Computed values

Crystal; Space group; Case; Theory; Remark; Formation energy [eV]
La2AsSe; Pmmn; neutral Se vacancy, 32-atom cell, from the pure elements; r2SCAN; -; 5.2
LiCa2TcH6; Fm-3m; neutral Tc-on-Li antisite, 40-atom cell, from the pure elements; PBEsol; -; 2.4
Cu2Ga2SeTe3; C2; neutral Ga-on-Cu antisite, 32-atom cell, from the pure elements; PBEsol; doubtful; 1.3
Fe₇Ni; R-3m, No. 166; neutral Fe monovacancy (V_Fe) (site 3 of 4), 32-atom cell, Fe-rich; r2SCAN; -; 2.1
YScGe₂; Pmc2₁, No. 26; neutral Sc on the Y site (Sc_Y), 32-atom cell, from the pure elements; r2SCAN+D3(BJ)-ATM; doubtful: it includes the strain energy of another functional's geometry; 0.2
Ru₃PdAl₄; Pmmm, No. 47; neutral Ru on the Al site (Ru_Al) (next to 6 Al and 8 Ru), 32-atom cell, from the pure elements; r2SCAN; -; 2.8
Ta₃W; R-3m, No. 166; neutral Ta monovacancy (V_Ta), 32-atom cell, W-rich; r2SCAN+SOC; doubtful: it includes the strain energy of another functional's geometry; 3.4
Hf₅VC₂N₄; P3m1, No. 156; neutral Hf on the vanadium site (Hf_V), 48-atom cell, from the pure elements; r2SCAN; doubtful: the cells may differ in a second way, such as a distortion that only some of them made, so their differences needn't come from the stated change; -1.6
ordered La₇In₀.₅Al₀.₅; P4/mmm, No. 123; neutral In on the La site (In_La) (site 3 of 5), 32-atom cell, from the pure elements; r2SCAN; -; -0.5
Cd₆ZnTe₇; R3m, No. 160; neutral Cd on the Te site (Cd_Te) (site 7 of 7), 42-atom cell, from the pure elements; mBEEF; doubtful: it includes the strain energy of another functional's geometry; 3.3
Ag4Br3I; I-42m; neutral I vacancy, 32-atom cell, from the pure elements; PET-OMat-S (machine-learned potential); doubtful: the cell, or its vacuum, may be too small for this result; 2.0
ordered In₀.₆Ga₀.₄P₀.₈As₀.₂; Cm, No. 8; neutral In on the Ga site (In_Ga) (site 1 of 2), 30-atom cell, from the pure elements; r2SCAN; -; 0.2
Ta₂Sn₃SSe₉; P1, No. 1; neutral Se monovacancy (V_Se) (site 5 of 9), 30-atom cell, from the pure elements; rVV10; -; 1.1
CaSb₂O₄; C2/m, No. 12; neutral Li in an interstitial position (Liᵢ), 28-atom cell, from the pure elements; r2SCAN; doubtful: it includes the strain energy of another functional's geometry; -0.1
WGeAs; C2/m, No. 12; neutral Ge self-interstitial (Geᵢ), 36-atom cell, from the pure elements; HSE06; doubtful: it includes the strain energy of another functional's geometry; 4.2
RbKMgH₄; I4mm, No. 107; neutral K self-interstitial (Kᵢ), 63-atom cell, from the pure elements; GAM; -; 3.3
MgY₃N; Pm-3m, No. 221; neutral Mg on the Y site (Mg_Y), 40-atom cell, from the pure elements; LDA; doubtful: it includes the strain energy of another functional's geometry; 1.2
Sr₃AuSn₃; P-1, No. 2; neutral Sr monovacancy (V_Sr) (7-fold site), 28-atom cell, from the pure elements; MACE-MPA-0 (machine-learned potential); -; 2.3
MgZr3; Pmmn; neutral Mg vacancy, 32-atom cell, Mg-rich; HSE06; doubtful: it includes the strain energy of another functional's geometry; 2.9
HfWTi₂O₈; C222, No. 21; neutral O monovacancy (V_O) (next to 1 Hf and 2 Ti), 36-atom cell, from the pure elements; PBEsol; doubtful; 5.9
Ba₂CaCu₂ZnO₆; P4/mmm, No. 123; neutral Zn self-interstitial (Znᵢ), 48-atom cell, from the pure elements; MACE-MPA-0 (machine-learned potential); doubtful: the cell, or its vacuum, may be too small for this result; 0.5
W4Mo; I4/m; neutral W-on-Mo antisite, 25-atom cell, W-rich; PBEsol; -; 0.0
ordered Mg₀.₂₅Zn₀.₇₅O; I4/mmm, No. 139; neutral Zn monovacancy (V_Zn) (site 1 of 2), 40-atom cell, from the pure elements; r2SCAN; -; 4.3
La₃Zn₂Sn₂; Immm, No. 71; neutral Zn monovacancy (V_Zn), 35-atom cell, from the pure elements; PBEsol; -; 1.3